Computed values

MS-PBEl predicts that the Mg-Ti-Ru compound MgTiRu2 (P4/mmm) has a density of states within about 0.2 eV of the Fermi level of 0.920 states/eV per atom and a mean Fermi velocity of 3.947 10⁵ m/s.